Calculated properties

| Formula | Space group | System | experimental value | Theory | Remark | Result |
|---|---|---|---|---|---|---|
| B2Cl3I3 | Pm | - | - | rVV10 | - | volume 32.4 Å^3/atom |
| K2AgRhH6 | P-3m1 | - | - | PET-OMAD-S (machine-learned potential) | - | B0 25 GPa |
| Zr3Nb3Ir2 | R32 | - | - | r2SCAN | - | mass density 10.62 g/cm³; mean nearest-neighbour distance 2.705 Å; a 7.459 Å; length of lattice vector c 9.117 Å; Zr-site bond length averaged over the 14 nearest neighbours 3.066 Å |
| Ti2WIn | P4/mmm | +2% [110] uniaxial strain | - | r2SCAN | - | volume 17.5 Å^3/atom |
| Mg2LaYSc2Pt4 | C222 | - | - | r2SCAN | - | formation energy -1.05 eV/atom |
| cubic AlP | - | (110) biaxial strain, ε = -1% | - | WC | - | strain energy Es 2.252 meV/atom; ⟨σ∥⟩ (tension positive) -1.767 GPa |
| Y2Zn3Al | Cm | - | - | HSE06 | - | computed electronic band gap 0.00 eV |
| Ca3Cd2 | P-3m1 | - | - | optPBE-vdW | - | formation energy -0.27 eV/atom |
| Ti2FeIr2PdAl2 | P-4m2 | (001) biaxial strain, ε = +1% | - | r2SCAN | - | volume 14.0 Å^3/atom |
| RuCo2Ga3 | P4/mmm | - | - | PBEsol | - | computed electronic band gap 0.00 eV |
| MgZn4Se5 | I-4 | - | - | r2SCAN | - | formation energy -0.96 eV/atom |
| CsF2 | I4/mmm | +1.8% [110]/[001] shear strain | - | PET-OMAD-S (machine-learned potential) | - | frequency of the lowest Γ-point optical mode (negative values denote imaginary frequencies) 115.4 cm^-1 |
| Zr2ZnAl | Pmmm | - | - | LDA | - | formation energy -0.38 eV/atom |
| MnRu2As | Fm-3m | - | - | PBEsol | - | elastic-constant Debye temperature TD 440.0 K |
| Ca2PdPtH8 | C2/m | - | - | r2SCAN | - | mean nearest-neighbour (NN) distance of platinum for a coordination number of 4 1.633 Å; mean nearest-neighbour (NN) distance of palladium for a coordination number of 4 1.627 Å |
| LiMgZrAu | F-43m | - | - | PBE0 | - | computed minimum direct band gap 1.197 eV |
| BaAs | P-6m2 | - | - | r2SCAN | - | volume 36.5 Å^3/atom |
| Cs3Ag2AuCl6 | C2/m | - | - | PBEsol | without LO-TO splitting | top zone-centre optical mode 348 cm^-1 |
| BaPbHfZrO6 | Cm | - | - | MS-B86bl | - | me* 0.46 m_0 |
| LaScCu2O2Te2 | P4mm | in the unit cell of LuScCu2O2Te2 | - | PBEsol | without LO-TO splitting | top zone-centre optical mode 493 cm^-1 |
| ZrMoSe3Te | P3m1 | +1% biaxial strain in the (0001) plane | - | r2SCAN+rVV10 | - | out-of-plane strain normal to (0001) -0.593 % |
| Be4Te3O | P-43m | - | - | LDA | - | polycrystalline shear modulus in the Voigt-Reuss-Hill approximation 52.67 GPa; Young's modulus (Voigt–Reuss–Hill average) 130.2 GPa; elastic tensor component C11 132.6 GPa; elastic tensor component C12 57.03 GPa; elastic tensor component C44 65.82 GPa; Poisson's ratio (Voigt–Reuss–Hill average) 0.236 |
| Ca2CoPtN | P4/mmm | - | - | HSE06 | - | volume 17.4 Å^3/atom |
| TaNbAs2O10 | Amm2 | in the unit cell of TaNbV2O10 | - | r2SCAN | - | computed minimum direct band gap 3.517 eV |
| K2LaBiTe4 | P2/m | - | - | PBEsol | without LO-TO splitting | top zone-centre optical mode 142 cm^-1 |
| Fr2NaGaCl5F | I4mm | - | - | r2SCAN | - | frequency of the lowest Γ-point optical mode (negative values denote imaginary frequencies) 25.97 cm^-1; average ε∞ 2.827; n∞ (orientational average) 1.681; signed birefringence (nε − nω) -0.022 |
| Pt3SeS5 | R3 | - | - | rVV10 | without LO-TO splitting | top zone-centre optical mode 325 cm^-1 |
| Ga3P2As | Imm2 | in the unit cell of Al3P2As | - | HSE06 | - | computed minimum direct band gap 2.203 eV |
| CuAu-I-type PtMn | - | - | ordered moment 4.3 μB (tetragonal, for Mn, 290 K) | PBEsol | - | density of states within about 0.4 eV of the Fermi energy 0.631 states/eV per atom; maximum site-projected spin moment 3.499 μB |
| wurtzite MgSe | - | (11-20) biaxial strain, ε = +3.6% | - | PET-OMat-S (machine-learned potential) | - | direction-averaged lattice contribution to the thermal conductivity at 300 K 17.34 W/(m·K); phonon thermal conductivity κph in the plane normal to c at 300 K 16.94 W/(m·K); c-axis lattice thermal conductivity at 300 K 18.14 W/(m·K); average lattice thermal conductivity of the isotopically pure crystal at 300 K 18.46 W/(m·K) |
| AgSc2In | P4/mmm | - | - | r2SCAN | - | volume 21.3 Å^3/atom |
| Cd3ZnO4 | Cmmm | - | - | LDA | - | volume 11.9 Å^3/atom |